Ni3 Pd1 Pt4 (space group #139) | AM05 | density of states within about 0.2 eV of the Fermi level 1.576 states/eV per atom | spin polarisation near the Fermi level -36.38 % | largest spin moment on one atom 0.753 μB
Te4 Ti5 (space group #87), at 1 gigapascals | r2SCAN+rVV10 (remark: doubtful: the average over energy may be far from the value at the Fermi level itself, and can even change the other way) | density of states within about 0.2 eV of the Fermi level 0.708 states/eV per atom
WRh3 (space group I4/mmm) | WC | density of states within about 0.2 eV of the Fermi level 0.704 states/eV per atom
C2 Cr2 Mo1 V1 (space group #6) | HSE03 | density of states within about 0.2 eV of the Fermi level 0.551 states/eV per atom
Cr1 Ge4 Ni1 Y2 (space group #38) | vdW-DF2 (remark: not the ground state) | density of states within about 0.2 eV of the Fermi level 0.611 states/eV per atom | spin polarisation near the Fermi level -26.09 % | largest spin moment on one atom 2.773 μB
palladium silicide (space group #194), at 5 gigapascals | GGA-PBEsol | density of states within about 0.2 eV of the Fermi level 0.430 states/eV per atom
V2WMn2 (space group R-3m) | LDA | density of states within about 0.2 eV of the Fermi level 1.031 states/eV per atom
Co4 Mg1 Zn3 (space group #123) | GGA-PBEsol | density of states within about 0.2 eV of the Fermi level 1.490 states/eV per atom | spin polarisation near the Fermi level -77.03 % | largest spin moment on one atom 1.206 μB